{"formula": "SrMg2In3", "sg": "P6_3/mmc", "xc": "r2SCAN", "ρλ along the worst axis [×10⁻¹⁶ Ω m²]": 33.9}
{"formula": "LaFe6Ga6", "sg": "Immm", "xc": "r2SCAN", "ρλ along the worst axis [×10⁻¹⁶ Ω m²]": 19.7, "degree of spin polarization of the current [%]": 45}
{"formula": "HfZr2", "sg": "Pnma", "xc": "r2SCAN", "ρλ along the worst axis [×10⁻¹⁶ Ω m²]": 19.6}
{"formula": "Ta4NiGe", "sg": "P4/mcc", "xc": "r2SCAN", "ρλ along the worst axis [×10⁻¹⁶ Ω m²]": 29.2}